First-principles data

the gas-phase insertion Ti(CH3)2Cp2 + SiCl2 → Ti(SiCl2CH3)(CH3)Cp2 was studied in transition-state theory with Eckart tunneling on ωB97M-V//ωB97X-D3(BJ) (remark: this method missed its lab check on rates; overstated, as the saddle lies below the reactants; may be far slower at low pressure), where its log10(k∞/k_coll) at 100 °C equals -4.2, its log10(k∞/k_coll) at 200 °C equals -4.6, its log10(k∞/k_coll) at 300 °C equals -4.8 and its log10(k∞/k_coll) at 400 °C equals -5.0.

The reaction O-Sb(OEt)2* + H2S → O-Sb(OEt)(SH)* + EtOH (co-reactant's ligand exchange; following O-H* + Sb(OEt)3 → O-Sb(OEt)2* + EtOH; the grafted Sb is bonded to one O of the surface) on α-cristobalite SiO2(101) with 4.9 Q3 silanols (single Si-OH) per nm² (1.63 nm² simulation cell) was studied in transition-state theory on ωB97M-V//r²SCAN+rVV10 (remark: r2SCAN+rVV10 missed its lab check on barriers), where its log10 of the reaction rate per free site in s⁻¹ from the gas at 1 Torr and 100 °C equals -0.9, its log10 of the reaction rate per free site in s⁻¹ from the gas at 1 Torr and 200 °C equals -0.4, its log10 of the reaction rate per free site in s⁻¹ from the gas at 1 Torr and 300 °C equals -0.1, its log10 of the reaction rate per free site in s⁻¹ from the gas at 1 Torr and 400 °C equals 0.2, its log10 k (s⁻¹) for barrier crossing from the adsorbed state, 100 °C equals 4.4 and its log10 k (s⁻¹) for barrier crossing from the adsorbed state, 200 °C equals 5.8.